Simulation summary

## Co1 Fe1 Ge2 Sc1 (I-4m2, tetragonal), -1.5% biaxial strain in the (001) plane
MACE-MPA-0 (machine-learned potential) results
lowest zone-centre optic mode frequency (negative when imaginary): 104.4 1/cm

## F1 S2 Ta1 (Imma, orthorhombic)
rev-vdW-DF2 results
density of states N(E) averaged over approximately E_F ± 0.2 eV: 0.178 states/eV per atom

## stannite CuZn2InS4, +2.4% uniaxial strain along [110]
hybrid DFT (HSE06) results
theoretical energy gap: 2.01 eV

## Al2 Ca1 Te4 (I422, tetragonal)
DFT (r2SCAN) results
lattice parameter along the a axis: 8.190 Å
unit-cell edge length c: 6.702 Å
ρ_calc: 4.465 g cm⁻³
average distance from each atom to its closest neighbor: 2.749 Å

## Au4 Mg1 Y1 (F-43m, cubic)
r2SCAN+rVV10 results
density of states N(E) averaged over approximately E_F ± 0.2 eV: 0.535 states/eV per atom

## C2 Sb1 V4 Zn1 (P-6m2, hexagonal)
DFT (r2SCAN) results
remark: doubtful
phonon-limited basal-plane resistivity at 300 K: 114.5 μΩ·cm
phonon-limited resistivity along the c axis at 300 K: 129.1 μΩ·cm
dimensionless electron–phonon coupling λ_el-ph: 1.053
electron mean free path λ (300 K): 1.431 nm

## Ag4 La1 Zn2 (I4/mmm, tetragonal)
PET-OMat-S (machine-learned potential) results
remark: without LO-TO splitting
maximum zone-center phonon frequency (no LO-TO splitting): 174 1/cm

## Ba3HfZrTiO9 (P3m1), +2% biaxial strain in the (0001) plane
PET-OMat-S+D3(BJ) (machine-learned potential) results
lowest zone-centre optic mode frequency (negative when imaginary): 67.37 1/cm

## As1 Co4 Ge3 La2 (Amm2, orthorhombic), on the lattice of La2Co4Sb3As
MACE-MPA-0 (machine-learned potential) results
remark: without LO-TO splitting
maximum zone-center phonon frequency (no LO-TO splitting): 219 1/cm

## Bi1 Ga2 Sb1 (P-4m2, tetragonal)
DFT (r2SCAN) results
ρ_calc: 6.417 g cm⁻³
average distance from each atom to its closest neighbor: 2.691 Å
mean interatomic distance between antimony and its 4 nearest neighbouring atoms: 2.678 Å
mean interatomic distance between bismuth and its 4 nearest neighbouring atoms: 2.729 Å

## YHfZr2 (P4/mmm)
mBEEF results
V/N: 24.3 Å^3/atom

## Al3 Ga2 In1 P6 (P-4m2, tetragonal), at 1.5 GPa
DFT (PBEsol) results
lowest zone-centre optic mode frequency (negative when imaginary): 59.24 1/cm
average lattice thermal conductivity at 300 K: 28.55 W m⁻¹ K⁻¹
phonon thermal conductivity perpendicular to the c-axis at 300 K: 33.52 W m⁻¹ K⁻¹
c-axis phonon thermal conductivity κ_ph at T = 300 K: 18.61 W m⁻¹ K⁻¹
orientation-averaged phonon thermal conductivity at 300 K for isotopically pure material: 28.88 W m⁻¹ K⁻¹